crystal, space group, system, experiment, functional, remark, electron affinity [eV]
AgBiS₂, "R3̄m, No. 166", "(112̄0) facet, film thickness 4.1 Å", -, PBEsol+D3(BJ), -, 3.2
ordered Sc₀.₅In₀.₅N, "I4₁/amd, No. 141", "(001) facet, film thickness 9.1 Å", -, optB86b-vdW, -, 3.8
ordered Sn₀.₅Ge₀.₅Se, "Pmc2₁, No. 26", "nanosheet, 2 ML", -, HSE06@PBE, doubtful, 3.8
SrCl2, Pnnm, "(010) surface, 13.3 Å film", -, HSE06@PBE, -, 2.1
1T-HfSe₂, "P3̄m1, No. 164", "nanosheet, 3 ML", -, DFT (PBE), -, 5.1
4H-CSi, -, "(101̄0) facet, 5.3 Å layer with hydrogen surface passivation", -, HSE06@PBE, -, 1.5
ordered Hf₀.₇₅Ti₀.₂₅S₂, "P3̄m1, No. 164", "nanosheet, 3 ML", -, r2SCAN meta-GGA, -, 5.6
rocksalt PbSe, "Fm3̄m, No. 225", "(001) facet, film thickness 15.4 Å", PbSe (Fm-3m): electron affinity = 4.2 eV, DFT (PBE), -, 3.9
HfOS, "P2₁3, No. 198", "(001) facet, film thickness 8.4 Å", -, DFT-LDA, -, 3.2
rocksalt BrTl, "Fm3̄m, No. 225", "(001) facet, film thickness 16.9 Å", -, PBE0@PBE, -, 2.4
KI, Pm-3m, "(110) surface, 12.3 Å film", KI (Fm-3m): electron affinity = 1.1 eV, r²SCAN+D4, -, 1.5
GaLiS₂, "P3̄m1, No. 164", "(101̄0) facet, film thickness 15.3 Å", -, PW91, -, 4.9
ordered GeS₀.₂Te₀.₈, "Cm, No. 8", "(010) facet, film thickness 6.1 Å", -, DFT (PBE), -, 4.2
SnGe, F-43m, "(110) surface, 10.8 Å film, hydrogen-capped", -, DFT (PBEsol), -, 3.9
OSn, -, nanosheet, -, DFT-LDA, -, 3.3
AlGaNP, "R3m, No. 160", "(112̄0) facet, film thickness 3.5 Å", -, PBE+D4, -, 4.1